Formula	Space group	Case	Functional	Remark	Result
SnGeTe$_2$	Cm, #8	-	vdW-DF-cx	-	volume 29.9 Å³ per atom
Lu2Mg	P63/mmc	-	HSE06	without LO-TO splitting	top optical phonon 234 cm⁻¹
Sc$_3$Co$_2$PdAg$_3$Zn$_3$	Imm2, #44	-	r2SCAN	-	density 7.596 g/cm³; mean distance to the nearest neighbour 2.716 Å; lattice constant a 4.478 Å; lattice constant b 13.43 Å; lattice constant c 6.388 Å; mean distance from Pd to its 8 nearest neighbours 2.786 Å
HgSnCl6	R-3	-	WC	-	computed band gap 1.32 eV
CdSn$_2$Br$_6$ (cadmium tin bromide)	C2/m, #12	-	LDA	doubtful: it includes the strain energy of another functional's geometry	energy of formation -1.04 eV per atom
Pt3Ag5	R-3m	-	PET-OMAD-S (machine-learned potential)	-	bulk modulus 166 GPa
intermetallic MgNbGa$_2$	P4/mmm, #123	lattice parameters set to MgZrGa$_2$ values	PBEsol	without LO-TO splitting	top optical phonon 282 cm⁻¹
Pd$_5$Ge (palladium germanide)	R32, #155	-	PBEsol	doubtful: the cell is unstable against strain in DFT	elastic constant C11 229.5 GPa; elastic constant C12 223.3 GPa; elastic constant C13 142.0 GPa; elastic constant C33 292.0 GPa; elastic constant C44 8.11 GPa